{"compound": "InGa4P5", "space_group": "R3m", "method": "r²SCAN", "lowest optical phonon frequency at Γ (imaginary shown as negative) [cm^-1]": 49.94, "direction-averaged lattice contribution to the thermal conductivity at 300 K [W m⁻¹ K⁻¹]": 42.39, "in-plane (⊥ c) lattice thermal conductivity at 300 K [W m⁻¹ K⁻¹]": 49.17, "orientation-averaged phonon thermal conductivity at 300 K for isotopically pure material [W m⁻¹ K⁻¹]": 44.62}
{"compound": "delafossite CuInO2", "method": "PBE0", "lowest optical phonon frequency at Γ (imaginary shown as negative) [cm^-1]": 126.2}
{"compound": "cubic LiZnSn", "space_group": "F-43m", "method": "HSE06", "lowest optical phonon frequency at Γ (imaginary shown as negative) [cm^-1]": 90.13}
{"compound": "tetragonal Be2SnSiAs4", "space_group": "I-4", "system": "-0.8% (110) biaxial strain", "method": "r²SCAN", "lowest optical phonon frequency at Γ (imaginary shown as negative) [cm^-1]": 99.84}
{"compound": "monoclinic Cs2CaCd2Te4", "space_group": "C2/m", "method": "r²SCAN", "lowest optical phonon frequency at Γ (imaginary shown as negative) [cm^-1]": 40.24, "average ε_∞": 5.298, "zero-frequency electronic refractive index (directional average)": 2.302}
{"compound": "tetragonal Cd2STe", "space_group": "I-42d", "method": "LDA", "lowest optical phonon frequency at Γ (imaginary shown as negative) [cm^-1]": 33.12}
{"compound": "Al5P3Sb2", "space_group": "R3m", "system": "-3% biaxial strain in the (10-10) plane", "method": "r²SCAN", "lowest optical phonon frequency at Γ (imaginary shown as negative) [cm^-1]": 38.57}
{"compound": "hexagonal Ca4N2ClI", "space_group": "P-6m2", "system": "-3% [11-20] uniaxial strain, lateral dimensions fixed", "method": "HSE06", "lowest optical phonon frequency at Γ (imaginary shown as negative) [cm^-1]": 62.70}
{"compound": "orthorhombic TiNi5", "space_group": "Cmmm", "method": "HSE03", "lowest optical phonon frequency at Γ (imaginary shown as negative) [cm^-1]": 174.7}
{"compound": "monoclinic ZrTeS4", "space_group": "P2/m", "method": "LDA", "lowest optical phonon frequency at Γ (imaginary shown as negative) [cm^-1]": 54.92}
{"compound": "hexagonal RhAl6Ge2", "space_group": "P-62m", "method": "PET-OMAD-S (machine-learned potential)", "lowest optical phonon frequency at Γ (imaginary shown as negative) [cm^-1]": 102.8}
{"compound": "rhombohedral MgLa2SnO6", "space_group": "R-3", "system": "+2.4% [0001] uniaxial strain, lateral dimensions fixed", "method": "HISS", "lowest optical phonon frequency at Γ (imaginary shown as negative) [cm^-1]": -56.53}
{"compound": "orthorhombic In2Al2GaN4As", "space_group": "Imm2", "method": "PBEsol", "lowest optical phonon frequency at Γ (imaginary shown as negative) [cm^-1]": 75.11}
{"compound": "Ge5Si3", "space_group": "R3m", "system": "+2.4% uniaxial strain along [11-20]", "method": "HSEsol", "lowest optical phonon frequency at Γ (imaginary shown as negative) [cm^-1]": 61.88}
{"compound": "Y2Au2In", "space_group": "Cmmm", "method": "r²SCAN", "lowest optical phonon frequency at Γ (imaginary shown as negative) [cm^-1]": 64.93}
{"compound": "tetragonal Y2VBiO8", "space_group": "I-4m2", "method": "PET-OMAD-S (machine-learned potential)", "lowest optical phonon frequency at Γ (imaginary shown as negative) [cm^-1]": 44.14}
{"compound": "tetragonal W2Mo2Si7Ge", "space_group": "I4mm", "method": "PBEsol", "lowest optical phonon frequency at Γ (imaginary shown as negative) [cm^-1]": 152.0}
{"compound": "VZn2Ga", "space_group": "P4/mmm", "method": "HSE12s+SOC", "lowest optical phonon frequency at Γ (imaginary shown as negative) [cm^-1]": 156.2}
{"compound": "orthorhombic In3NbO4", "space_group": "Imm2", "method": "PBEsol", "lowest optical phonon frequency at Γ (imaginary shown as negative) [cm^-1]": 37.99, "average ε_∞": 8.284, "zero-frequency electronic refractive index (directional average)": 2.878}
{"compound": "tetragonal Ti4RhPd", "space_group": "P4/mmm", "system": "-3% biaxial strain parallel to (001), zero out-of-plane strain", "method": "PBEsol", "lowest optical phonon frequency at Γ (imaginary shown as negative) [cm^-1]": 112.9}
{"compound": "cubic MgHfPtZn", "space_group": "F-43m", "system": "+1.5% (001) biaxial strain", "method": "r²SCAN", "lowest optical phonon frequency at Γ (imaginary shown as negative) [cm^-1]": 91.60}
{"compound": "Nb6Cr", "space_group": "C2/m", "method": "SevenNet-l3i5 (machine-learned potential)", "lowest optical phonon frequency at Γ (imaginary shown as negative) [cm^-1]": 84.01}
{"compound": "trigonal Cd2MgS2Te", "space_group": "P3m1", "method": "PBEsol", "lowest optical phonon frequency at Γ (imaginary shown as negative) [cm^-1]": 31.01}
{"compound": "tetragonal Mg3HfPd4", "space_group": "P4/mmm", "method": "PET-OMat-S (machine-learned potential)", "lowest optical phonon frequency at Γ (imaginary shown as negative) [cm^-1]": 55.84}